At the r2SCAN+U shifted to the HSE06 gap level, CoZnSrF6 [P-31c] shows a direct absorption edge (α = 1 μm⁻¹) of 6.73 eV, a computed absorption threshold measured from the band-gap energy of 1.68 eV, a direct absorption edge (α = 10 μm⁻¹) of 8.03 eV, an absorption coefficient at 589 nm from direct transitions of 0.00 per μm and an ideal solar cell efficiency η (thickness L = 0.5 μm, direct absorption) of 0.0 %.